| formula | space group | measured | theory | enthalpy of formation [eV atom⁻¹] |
|---|---|---|---|---|
| AlSc₃B | Pm3̄m | - | DFT-r2SCAN | -0.34 |
| PtCdSi | Pnma | - | DFT-r2SCAN | -0.36 |
| Ba2Sn2TeS3 | P1 | - | DFT-r2SCAN | -1.43 |
| TaHfCuSe₅ | Cmc2₁ | - | r²SCAN+rVV10 | -0.98 |
| Pd₂LiB | R3m | - | DFT-r2SCAN | -0.16 |
| scheelite-type erbium orthovanadate | - | - | DFT-r2SCAN | -3.30 |
| TiTaH3 | Pmm2 | - | DFT-r2SCAN | -0.34 |
| Cu₂RhZr | I4/mmm | - | DFT-r2SCAN | -0.45 |
| PtGeS | P2₁3 | - | r²SCAN+rVV10 | -0.67 |
| VTaC₂ | P6₃/mmc | - | DFT-r2SCAN | -0.50 |
| vanadyl arsenate | Pnma | - | DFT-r2SCAN | -1.86 |
| AuPtBa₂Sb₂ | P6̄m2 | - | r²SCAN+rVV10 | -1.07 |
| Bi₂RaLi₂ | P4/nmm | - | r²SCAN+rVV10 | -0.79 |
| SnIrEr | P6̄2m | - | DFT-r2SCAN | -0.94 |
| germanium difluoride | P2₁2₁2₁ | formation enthalpy -157.35 kcal/mol, or -2.2745 eV/atom (298 K) | DFT-HSE06 | -2.12 |
| CdBaSbP | P4/nmm | - | DFT-PBEsol | -0.66 |